- a 6-atom Sb cluster on monolayer WSe2, unreacted with the surface: rev-vdW-DF2 (remark: the same calculation in r2SCAN+rVV10 missed its lab check; the flat form isn't level) energy of the heaped or upright form less the flat-lying form -1.64 eV
- a 3-atom Ta cluster on TiN(111), with a full layer of O in the places of the next N, unreacted with the surface: DFT (PBEsol) (remark: the same calculation in r2SCAN+rVV10 missed its lab check; rests on an intact structure that is metastable against reacting with the surface; an idealized termination) energy of the heaped or upright form less the flat-lying form -0.24 eV
- a 4-atom Cu cluster on Ru(0001), unreacted with the surface: RPBE (remark: the same calculation in r2SCAN+rVV10 missed its lab check) energy of the heaped or upright form less the flat-lying form 0.78 eV
- cluster of 4 Cu atoms on the clean (100) surface of distorted cubic TaN, adsorption only, no surface reaction: DFT (PBEsol) (remark: the same calculation in r2SCAN+rVV10 missed its lab check; a soft, vacancy-free slab, unlike the real crystal) energy of the heaped or upright form less the flat-lying form 0.56 eV
- Pt_5 cluster on 1L-MoS₂, adsorption only, no surface reaction: rev-vdW-DF2 (remark: the same calculation in r2SCAN+rVV10 missed its lab check) energy of the heaped or upright form less the flat-lying form -1.18 eV
- Mo_4 on bare Si(100)-p(2×2) featuring buckled surface dimers, no passivation, adsorption only, no surface reaction: r2SCAN+rVV10 (remark: this method missed its lab check; an atom lies within the surface; a much lower form may have been missed; rests on an intact structure that is metastable against reacting with the surface; the flat form isn't level) energy of the heaped or upright form less the flat-lying form -1.01 eV
- Cu3 supported on trimethylsilylated α-cristobalite SiO₂(101) with OSiMe3 and OH surface densities of 2.4 and 2.4 nm⁻², respectively, adsorption only, no surface reaction: r2SCAN+rVV10 (remark: this method missed its lab check; may include a change of the surface itself; an atom lies within the surface; the flat form isn't level) energy of the heaped or upright form less the flat-lying form -0.29 eV
- Ag_4 on clean α-Al₂O₃(0001), adsorption only, no surface reaction: HSE06+D3(BJ)//r2SCAN+rVV10 (remark: the same calculation in r2SCAN+rVV10 missed its lab check; the flat form isn't level) energy of the heaped or upright form less the flat-lying form 0.48 eV
- Rh_6 on monolayer h-BN, adsorption only, no surface reaction: rev-vdW-DF2 (remark: the same calculation in r2SCAN+rVV10 missed its lab check) energy of the heaped or upright form less the flat-lying form -2.37 eV